Computed values

BN (boron nitride) [P6̄m2, No. 187] by r²SCAN+rVV10 -> energy per atom referenced to the P63/mmc structure -2.74 meV atom⁻¹